Computed values

LiAlSn2As4 [Pc] by DFT (r2SCAN) => density ρ 4.62 g/cc, energy above the convex hull of competing phases 1 meV atom⁻¹, cohesive energy Ec 3.25 eV atom⁻¹
α-LiGaO2 [R-3m] by DFT (r2SCAN) => density ρ 5.13 g/cc, energy above the convex hull of competing phases 38 meV atom⁻¹, cohesive energy Ec 4.70 eV atom⁻¹ [experiment: LiGaO2 (orthorhombic, Pna21): density = 4.175 g/cm³]
SrNi5P3 [Cmcm] by DFT (r2SCAN) => density ρ 6.52 g/cc, energy above the convex hull of competing phases -12 meV atom⁻¹, cohesive energy Ec 4.68 eV atom⁻¹, DOS(EF) 0.49 per eV per atom
MoIrGa [F-43m] by vdW-DF-cx => density ρ 11.68 g/cc, DOS(EF) 0.098 per eV per atom
LiCdGa [P6/mmm] by DFT (r2SCAN) => density ρ 5.51 g/cc, cohesive energy Ec 1.98 eV atom⁻¹, DOS(EF) 0.285 per eV per atom
ditungsten boride (W2B) [Cmcm] by DFT (r2SCAN) => density ρ 17.12 g/cc, energy above the convex hull of competing phases 26 meV atom⁻¹, cohesive energy Ec 7.61 eV atom⁻¹, DOS(EF) 0.36 per eV per atom [experiment: W2B (I4/mcm): density = 17.09 g/cm³]
LaIrGe [I4_1md] by DFT (r2SCAN) => density ρ 9.85 g/cc, energy above the convex hull of competing phases 6 meV atom⁻¹, cohesive energy Ec 5.92 eV atom⁻¹, DOS(EF) 0.38 per eV per atom
Ac4Pd11Au [I4/mmm] by DFT (r2SCAN) => density ρ 11.85 g/cc, energy above the convex hull of competing phases 50 meV atom⁻¹, cohesive energy Ec 4.66 eV atom⁻¹, DOS(EF) 0.20 per eV per atom